DFT results

Crystal  Space group  System  Functional  Substitution energy [eV]
trigonal Ti4BNS2  P-3m1, #164  As dopant on a N site, 1 out of 4  MACE-MPA-0 (machine-learned potential)  3.11